We ran HSE06 hybrid DFT on an O substitutional on Te in α-GeTe (remark: spin-orbit coupling matters here, and is left out; a charge may not be stable; this method missed its lab check) and found that its (-3/-4) thermodynamic transition level above the valence band edge is 0.65 eV and its (-3/-4) thermodynamic transition level below the conduction band edge is 0.07 eV. When K on Cd's site in zinc-blende CdS (F-43m) is calculated with DD-RSH-CAM (remark: this method missed its lab check), the (+2/+1) thermodynamic transition level above the valence band edge is 0.43 eV, the (+2/+1) thermodynamic transition level below the conduction band edge is 2.25 eV, the (+1/-1) thermodynamic transition level above the valence band edge is 0.84 eV and the (+1/-1) thermodynamic transition level below the conduction band edge is 1.84 eV. When a S substitutional on O in quartz-type GeO<sub>2</sub> (total magnetic moment 1 μB for q = +1 and 0 μB for q = 0) is calculated with DD-r2SCAN (remark: the same atoms are lower as another defect), the (+1/0) thermodynamic transition level above the valence band edge is 2.74 eV and the (+1/0) thermodynamic transition level below the conduction band edge is 5.09 eV. When an O vacancy defect complexed with a Si substitutional on Hf in monoclinic HfO<sub>2</sub> (P2<sub>1</sub>/c, monoclinic) (3-coordinate O site, mean O–Hf bond length 2.08 Å, spin-only moments 1 μB (charge -1) and 0 μB (charge -2)) is calculated with HISS (remark: this method missed its lab check), the (-1/-2) thermodynamic transition level above the valence band edge is 6.00 eV and the (-1/-2) thermodynamic transition level below the conduction band edge is 0.58 eV. We ran r2SCAN meta-GGA on a W substitutional on Hf complexed with a Sr substitutional on Hf in ordered Hf<sub>0.5</sub>Zr<sub>0.5</sub>O<sub>2</sub> (Pc, monoclinic) (alloy with ordered site occupancies, energetically preferred defect structure taken separately for each charge) (remark: not checked against measurements) and found that its (0/-1) thermodynamic transition level above the valence band edge is 2.81 eV, its rate of change with pressure of E<sub>T</sub> − E<sub>V</sub> for the (0/-1) level is 6 meV/GPa and its shift per unit pressure of the (0/-1) trap depth measured from the conduction band edge, E<sub>C</sub> − E<sub>T</sub> is 7 meV/GPa. When Fe on Mo's site in 2H-MoSe2 (P63/mmc) is calculated with r2SCAN+rVV10 with HSE06 band edges (remark: less sure for a partly filled d or f shell; this method missed its lab check), the (+1/0) thermodynamic transition level above the valence band edge is 0.30 eV, the (+1/0) thermodynamic transition level below the conduction band edge is 1.09 eV, the (0/-1) thermodynamic transition level above the valence band edge is 0.83 eV and the (0/-1) thermodynamic transition level below the conduction band edge is 0.56 eV. We ran DD-r2SCAN on the O self-interstitial complexed with a Hf substitutional on Y in cubic Y<sub>2</sub>O<sub>3</sub> (lowest formation energy configuration for each q) (remark: not checked against measurements) and found that its (+1/-1) thermodynamic transition level above the valence band edge is 2.47 eV, its rate of change with pressure of E<sub>T</sub> − E<sub>V</sub> for the (+1/-1) level is 1 meV/GPa and its shift per unit pressure of the (+1/-1) trap depth measured from the conduction band edge, E<sub>C</sub> − E<sub>T</sub> is 29 meV/GPa. We ran DD-RSH-CAM on Mo on Si's site in ZrSiO4 (I41/amd) (remark: less sure for a partly filled d or f shell) and found that its (+2/+1) thermodynamic transition level above the valence band edge is 3.62 eV, its (+2/+1) thermodynamic transition level below the conduction band edge is 4.38 eV, its (+1/0) thermodynamic transition level above the valence band edge is 4.34 eV, its (+1/0) thermodynamic transition level below the conduction band edge is 3.66 eV, its (0/-1) thermodynamic transition level above the valence band edge is 5.83 eV and its (0/-1) thermodynamic transition level below the conduction band edge is 2.17 eV.